At the r2SCAN level, the (221) surface of A15 Mo3Ge (space group Pm-3n) shows a work function of 4.18 eV.